| formula | case | theory | remark | switching barrier [meV per 4-atom cell] |
|---|---|---|---|---|
| monolayer GeS in the SnS structure | at -2% strain along the zigzag axis with the other axis held, uniform polarization reversal at fixed lattice | DFT-r2SCAN | not checked against measurements | 706.36 |
| monolayer SnS in the SnS-type structure | under +2% biaxial strain, homogeneous polarization switching with fixed lattice constants | r²SCAN+rVV10 | not checked against measurements | 126.82 |
| an SnS-type monolayer of SnTe | at +4% strain along the zigzag axis with the other axis held, uniform polarization reversal at fixed lattice | HSE06 on r²SCAN+rVV10 geometries | not checked against measurements; not at this method's own saddle | 1.46 |
| monolayer GeSe in the SnS structure | under -1% biaxial strain, homogeneous polarization switching with fixed lattice constants | HSE06 on r²SCAN+rVV10 geometries | not checked against measurements; not at this method's own saddle | 341.53 |